Computed values

Compound & Case & Functional & Remark & Oxygen-17 quadrupolar coupling C_Q [MHz] & EFG asymmetry parameter η \\
\hline
amorphous InGaZnO4 (a-InGaZnO4) & O atom (bonded to 1 In and 2 Ga; 2.86 Å from the defect) at interstitial H (charge -1; as H on metal; nearest metals Ga at 1.7 Å, Zn at 1.8 Å, Ga at 2.9 Å, Zn at 2.9 Å and Ga at 3.2 Å) & r2SCAN meta-GGA & such values missed their lab check; a learned potential made the glass; usually not the lowest form at this charge & 5.04 & 0.27 \\